Calculated properties

[DFT-HSE06] anatase TiO2 [I41/amd]: calculated Eg = 3.55 eV [measured: band gap = 3.2 eV (anatase, bulk value)]